hexagonal ordered Zr<sub>0.5</sub>Ti<sub>0.5</sub>Pt<sub>3</sub> (space group P6<sub>3</sub>/mmc) by r2SCAN -> intensity reflection coefficient at 450 nm 62 %, intensity reflection coefficient at 550 nm 60 %, intensity reflection coefficient at 633 nm 58 %, intensity reflection coefficient at 650 nm 57 %
Zr3In (space group Pm-3m) by r2SCAN -> intensity reflection coefficient at 450 nm 53 %, intensity reflection coefficient at 550 nm 56 %, intensity reflection coefficient at 633 nm 56 %, intensity reflection coefficient at 650 nm 56 %